InGaZnO4 (amorphous, low density, 5.53 g/cm³), O atom (bonded to 1 In, 1 Ga and 1 Zn; 2.73 Å from the defect) at an O vacancy (charge 0; the missing O was bonded to 1 Ga and 2 Zn; nearest metals Zn at 1.7 Å, Ga at 1.9 Å, Zn at 2.5 Å, Zn at 3.3 Å and Ga at 3.8 Å) / LAK on r2SCAN geometries (remark: such values missed their lab check; a learned potential made the glass; it may ionize in a larger cell) / quadrupole coupling C_Q of ¹⁷O: 5.01 MHz